Simulation summary

Crystal; Case; Method; Remark; Incorporation energy (negative if favorable) [eV]
bare Si(001)-2×1 surface; reaction S (adatom) + Si (top layer) → S (top layer) + Si (adatom) (incorporation of an adatom), surface cell area 2.36 nm²; r²SCAN+rVV10; not checked against measurements; 0.56
bare GaN(10-10); reaction In (adatom) + Ga (top layer) → In (top layer) + Ga (adatom) (incorporation of an adatom), surface cell area 1.32 nm²; r²SCAN+rVV10; "not checked against measurements; includes a rearrangement of the surface"; 0.85